First-principles data

Formula	Symmetry	System	Functional	Remark	(+2/+1) transition level above the bulk valence band maximum for the defect at the dislocation core [eV]	(+1/0) transition level above the bulk valence band maximum for the defect at the dislocation core [eV]	(0/-2) transition level above the bulk valence band maximum for the defect in bulk material [eV]
SiC	P6_3mc, #186	O_i at the C core of the vacancy-type Frank partial, polytype 4H, Burgers vector b = 1/4[0001], line sense ⟨11-20⟩, fault lying in (0001), best core structure located, defects 12.3 Å apart along the core	r²SCAN	not checked against measurements	0.96	1.27	2.03